Calculated properties

* bare copper(111), reaction [C4H9S]* + Hf(NEtMe)4 → NEtMe* + [C4H9S]Hf(NEtMe)3* (Hf(NEtMe)4 = tetrakis(ethylmethylamido)hafnium) at a full inhibitor layer of butanethiol (bound by BuSH → C4H9S* + ½ H2; 6.1 per nm²), less one molecule per cell,, 1.48 nm² cell: r2SCAN+rVV10 (remark: a surface atom is drawn up, over an unknown barrier; an inhibitor lifts off the surface, over an unknown barrier; an unconfirmed saddle) Bader charge of the reacting Cu atom at the transition state 0.40 e, Bader charge of the reacting S atom at the transition state -0.55 e, Bader charge of the reacting Hf atom at the transition state 2.33 e, Bader charge of the reacting N atom at the transition state -1.17 e